According to HSE06 (relaxed in HSE06), F at an interstitial site in amorphous Ga-Zn oxide (Ga:Zn = 1:1 at. ratio) (at a site where it rests at charge -1 as a fluoride ion, with F bonded to Ga at 1.88 Å, Zn at 2.14 Å, Fermi level at the conduction band minimum, against ½F2) (remark: a learned potential made the glass; not checked against measurements; one site in one model) has a defect formation energy, q = -1 of -3.57 eV.
At the r2SCAN meta-GGA level, the Cl dopant at the O site of amorphous Ga-Zn-O with cation ratio Ga:Zn = 5:1 (at an O site originally bonded to Ga at 1.86 Å, Ga at 1.86 Å, Ga at 1.95 Å, Fermi level at the conduction band minimum, against ½Cl2 and ½O2) (remark: a learned potential made the glass; not checked against measurements; one site in one model; includes a lasting rearrangement of the glass) shows a defect formation energy, q = +1 of 1.81 eV.
According to r2SCAN meta-GGA, fluorine interstitial near the heterointerface of an amorphous HfO₂ film on amorphous InGa₃Zn₂O₈ (5.4 Å into the amorphous InGa3Zn2O8 from interface 1, bonded to 1 Ga at charge +1, bonded to 2 Zn at charge -1, Fermi level at the VBM of amorphous InGa3Zn2O8, against F2 molecules) (remark: one site in one model; includes a wider rearrangement of the stack; the defect moves or rebonds away from this site; not checked against measurements) has a formation energy (q = +1) of -2.31 eV.
At the r2SCAN+rVV10//rev-vdW-DF2 level, adsorbed CH₂OH on Rh(111) with preadsorbed F at 11.9 atoms/nm² (1.01 nm² cell) (remark: the same calculation in rev-vdW-DF2 missed its lab check on clean surfaces; includes a transfer of charge that depends on the cell, and is probably overstated; the slab's lower magnetic state isn't used) shows a formation energy E_f with respect to gaseous CH₄, H₂O and H₂ of 0.04 eV.
At the r2SCAN meta-GGA level, interstitial O in the near-interface region of the Al₂SiO₅/GaN(0001) system (0.0 Å into the amorphous Al2SiO5 from interface 2, the N face, (000-1), of GaN against Al2SiO5, bonded to 1 Al + 3 Ga at charge +2, bonded to 1 Ga + 2 Si at charge -2, Fermi level at the VBM of GaN, against O2 molecules) (remark: one site in one model; includes a wider rearrangement of the stack; the defect moves or rebonds away from this site; its depth differs with its charge; not checked against measurements) shows a formation energy (q = +2) of -2.16 eV.
According to RPBE//rev-vdW-DF2, Si-terminated HfSi(210) (lattice constants b < c < a) with adsorbed SiH₃ (remark: the same calculation in rev-vdW-DF2 missed its lab check) has a ΔE_form (ref. SiH₄(g) and H₂(g)) of -0.43 eV.
According to optB88-vdW//rev-vdW-DF2, CH3CNCH3 adsorbed on Ni/Si-terminated NiSi(010) (axes b < a < c) (remark: the same calculation in rev-vdW-DF2 missed its lab check) has a formation energy E_f with respect to gaseous CH₄, NH₃ and H₂ of 1.61 eV.
At the r2SCAN+rVV10//rev-vdW-DF2 level, COOH adsorbed on the Ru(10-15) surface with 1.8 preadsorbed acetylacetonate ligands per nm² (1.69 nm² cell, acac: acetylacetonate) (remark: the same calculation in rev-vdW-DF2 missed its lab check on clean surfaces) shows a formation energy E_f with respect to gaseous H₂O, CH₄ and H₂ of 0.38 eV.
At the optB88-vdW//rev-vdW-DF2 level, Al(C₂H₅)I adsorbed on Al/Cu-terminated η2-CuAl(001) (axes b < c < a) (remark: the same calculation in rev-vdW-DF2 missed its lab check) shows an energy of formation from Al(s), CH₄(g), HI(g) and H₂(g) of -1.11 eV.
At the HSE06 hybrid DFT level, Si-site Ti near the boundary between SiO₂ and polar-face 4H-SiC (1.3 Å into the 4H-SiC from interface 2, the C face, (000-1), of 4H-SiC against SiO2, at a site bonded to 4 C, Fermi level at the VBM of 4H-SiC, against hcp Ti and Si) (remark: one site in one model; includes a wider rearrangement of the stack; its depth differs with its charge; a hybrid's energy for a metal is a doubtful reference; not checked against measurements) shows a formation energy (q = -2) of 6.56 eV.
At the HSE06 hybrid DFT level, interstitial H near the interface of GeO2 on Ge(110) (5.6 Å into the amorphous GeO2 from interface 2, bonded to 1 O at charge +1, bonded to 1 O at charge -1, Fermi level at the VBM of Ge, against H2 molecules) (remark: one site in one model; its rebonding leaves an atom further out short of a bond; the H stays a proton, with its electrons on the stack's own atoms; not checked against measurements) shows a formation energy (q = 0) of 0.82 eV and a formation energy (q = -1) of 1.19 eV.
According to HISS, an Al vacancy near the interface of pseudomorphic Al0.5Ga0.5N on GaN(0001) (3.5 Å into the Al0.5Ga0.5N from interface 2, the N face, (000-1), of GaN against Al0.5Ga0.5N, at a site bonded to 4 N, Fermi level at the VBM of GaN, against fcc Al) (remark: one site in one model; a broken-symmetry spin state; a hybrid's energy for a metal is a doubtful reference; not checked against measurements) has a formation energy (q = +1) of 8.77 eV.
According to RPBE//rev-vdW-DF2, Al(CH₃) on the Al/Cu-terminated (101) facet of the θ phase of CuAl₂ (remark: the same calculation in rev-vdW-DF2 missed its lab check) has a formation energy, ΔE_form, using solid Al, CH₄ gas and H₂ gas as references of 0.39 eV.
According to DD-PBE0, interstitial Cl in a-InGaZnO₄ at a reduced density of 5.53 g/cm³ (at a site where it rests at charge -1 as a chloride ion, with Cl bonded to Zn at 2.23 Å, Zn at 2.44 Å, Fermi level at the conduction band minimum, against ½Cl2) (remark: a learned potential made the glass; not checked against measurements; one site in one model) has a defect formation energy, q = -1 of -1.93 eV.
At the HSE06 hybrid DFT level, a vacancy on the Ga site near the interface of SiO₂ on both polar surfaces of Al₀.₂₅Ga₀.₇₅N (0.8 Å into the Al0.25Ga0.75N from interface 1, the metal face, (0001), of Al0.25Ga0.75N against SiO2, at a site bonded to 3 N + 1 O, Fermi level at the VBM of Al0.25Ga0.75N, against α-Ga) (remark: one site in one model; includes a wider rearrangement of the stack; a hybrid's energy for a metal is a doubtful reference; not checked against measurements) shows a formation energy (q = +2) of 2.13 eV, a formation energy (q = +1) of 4.11 eV, a formation energy (q = 0) of 6.37 eV and a formation energy (q = -2) of 10.69 eV.
According to optB88-vdW//rev-vdW-DF2, SiH₂I adsorbed on Si-terminated CoSi₂(111) precovered with 0.7 iPr-dad per nm² (1.49 nm² cell, iPr-dad: 1,4-diisopropyl-1,4-diazabutadiene) (remark: the same calculation in rev-vdW-DF2 missed its lab check on clean surfaces) has a formation energy E_f with respect to gaseous SiH₄, HI and H₂ of -1.99 eV.
According to r2SCAN meta-GGA, In on Al's site near the interface of Al2O3 on As-terminated In0.5Ga0.5As(001) (5.1 Å into the amorphous Al2O3 from interface 1, the upper As-terminated (001) face of In0.5Ga0.5As against Al2O3, at a site bonded to 5 O, Fermi level at the VBM of In0.5Ga0.5As, against tetragonal In and fcc Al) (remark: one site in one model; includes a wider rearrangement of the stack; not checked against measurements) has a formation energy (q = -1) of 5.03 eV.
At the rev-vdW-DF2 level, CHC(O)CC(O)O adsorbed on the Ir (100) facet (remark: this method missed its lab check) shows a formation energy E_f with respect to gaseous CH₄, H₂O and H₂ of 4.79 eV.
At the r2SCAN+rVV10 level, the O interstitial near the amorphous SiO₂/monolayer MoS₂ interface (0.2 Å into the monolayer MoS2 from interface 1, bonded to 1 S at charge 0, bonded to 1 S at charge -2, Fermi level at the VBM of monolayer MoS2, against O2 molecules) (remark: one site in one model; includes a wider rearrangement of the stack; not converged with the cell's size; not checked against measurements) shows a formation energy (q = -2) of 3.20 eV.
At the r2SCAN meta-GGA level, a single H substituting for one O in amorphous In–W oxide of composition In:W = 5:1 (mean over sites, Fermi level at the conduction band minimum, against ½O2 and ½H2) (remark: a learned potential made the glass; not checked against measurements; single trapped electrons weren't searched, and may be lower in hybrids; some of its traps are shallow in r2SCAN, and may ionise in a larger cell) shows a defect formation energy, q = -1 of 4.43 eV.
According to HSE06 (relaxed in HSE06), V_O in a-In-Si-Zn-O (In:Si:Zn = 3:1:2) (mean over sites, Fermi level at the conduction band minimum, against ½O2) (remark: a learned potential made the glass; not checked against measurements; some of its traps are shallow in r2SCAN, and may ionise in a larger cell) has a defect formation energy, q = 0 of 3.43 eV.
At the r2SCAN+rVV10//rev-vdW-DF2 level, adsorbed SiH₃ on Mo(110) (cyclopentadienyl precoverage 2.3 nm⁻²) (1.75 nm² cell) (remark: the same calculation in rev-vdW-DF2 missed its lab check on clean surfaces) shows a ΔE_form (ref. SiH₄(g) and H₂(g)) of -2.51 eV.
At the HSE06 hybrid DFT level, In_P close to the Al₂O₃–InP(001) interface, InP In-terminated (4.7 Å into the InP from interface 2, the lower cation-terminated (001) face of InP against Al2O3, at a site bonded to 4 In, Fermi level at the VBM of InP, against tetragonal In and black P) (remark: one site in one model; a hybrid's energy for a metal is a doubtful reference; not checked against measurements) shows a formation energy (q = +2) of 1.68 eV, a formation energy (q = +1) of 2.25 eV, a formation energy (q = 0) of 2.76 eV, a formation energy (q = -1) of 3.73 eV and a formation energy (q = -2) of 5.14 eV.
At the RPBE//rev-vdW-DF2 level, CHOH adsorbed on Mo/Si-terminated tetragonal MoSi2(110) (remark: the same calculation in rev-vdW-DF2 missed its lab check) shows a formation energy E_f with respect to gaseous CH₄, H₂O and H₂ of 2.20 eV.
According to r2SCAN meta-GGA, the Sn_Ga substitutional defect near the amorphous SiO₂–amorphous InGaZnO₄ interface, model 2 (4.8 Å into the amorphous InGaZnO4 from interface 1, at a site bonded to 5 O, Fermi level at the VBM of amorphous InGaZnO4, against grey Sn and α-Ga) (remark: one site in one model; not checked against measurements) has a formation energy (q = +1) of -0.47 eV.
At the r2SCAN+rVV10//rev-vdW-DF2 level, Zr(cyclo[C(CH2)CHCHCHCH])(MeCp) adsorbed on Si-terminated ZrSi2(021) (axes c < a < b) (remark: the same calculation in rev-vdW-DF2 missed its lab check) shows a formation energy, ΔE_form, using solid Zr, CH₄ gas and H₂ gas as references of 10.35 eV.
According to DD-PBE0, interstitial Cl in amorphous In-Ga-Zn oxide (In:Ga:Zn = 3:1:1) (at a site where it rests at charge -1 as a chloride ion, with Cl bonded to Ga at 2.47 Å, In at 2.68 Å, In at 2.92 Å, Fermi level at the conduction band minimum, against ½Cl2) (remark: a learned potential made the glass; not checked against measurements; one site in one model) has a defect formation energy, q = -1 of -0.22 eV.
At the r2SCAN+rVV10//rev-vdW-DF2 level, CH₂C(CH₂)N on Hf/N-terminated HfN(100) (remark: the same calculation in rev-vdW-DF2 missed its lab check) shows a formation energy E_f with respect to gaseous CH₄, NH₃ and H₂ of 2.01 eV.
At the PBEsol on r2SCAN geometries level, a neutral Ru vacancy (V_Ru) in Al₃Ru₂ [I4/mmm] (remark: not checked against measurements) shows a formation energy referenced to bulk Ru of 2.42 eV.
According to PBEsol on r2SCAN geometries, a neutral Ir vacancy (V_Ir) in AlIr [Pm-3m] (remark: not checked against measurements) has a formation energy referenced to bulk Ir of 0.62 eV.
At the DD-PBE0 level, interstitial H in amorphous In-Ga-Zn oxide (In:Ga:Zn = 1:3:2) (mean over sites, Fermi level at the conduction band minimum, against ½H2) (remark: a learned potential made the glass; not checked against measurements) shows a defect formation energy, q = +1 of 0.12 eV.
According to HSE06 hybrid DFT, interstitial N₂ in an amorphous In–Ga–Zn oxide with atomic ratio In:Ga:Zn = 1:1:2 (at a site beside a void where it rests at charge 0 as an N2 molecule, with N bonded to no metal, and N bonded to no metal, Fermi level at the conduction band minimum, against N2 gas) (remark: a learned potential made the glass; not checked against measurements; without dispersion; one site in one model) has a defect formation energy, q = 0 of 1.24 eV.